According to r²SCAN+rVV10, CeTlBr6 (space group R-3) has a magnitude of the Tl spin magnetic moment with spin-orbit coupling of 0.18 μB, a magnitude of the Ce spin magnetic moment with spin-orbit coupling of 0.34 μB and a total spin moment M_spin with spin–orbit coupling (SOC) of 0.95 μB per formula unit.
According to r²SCAN+rVV10, K2UGeTe4 (space group P2/m) has a magnitude of the U spin magnetic moment with spin-orbit coupling of 2.02 μB.
At the r²SCAN level, TcPbF6 (space group C2/m) shows a magnitude of the Tc spin magnetic moment with spin-orbit coupling of 1.73 μB.
At the r²SCAN level, CeAgPb (space group P63mc) shows a magnitude of the Ce spin magnetic moment with spin-orbit coupling of 1.07 μB.